Simulation summary

compound, space group, method, Im ε_inter at ħω = 0.5 eV, Im ε_inter at ħω = 0.75 eV, Im ε_inter at ħω = 1 eV, Im ε_inter at ħω = 1.25 eV, Im ε_inter at ħω = 1.5 eV, Im ε_inter at ħω = 2 eV
La2ScZrO, P4/mmm, r²SCAN, 47, 65, 48, 38, 32, 17
IrSn, P6/mmm, r²SCAN, 8.4, 9.7, 9.2, 8.7, 7.5, 11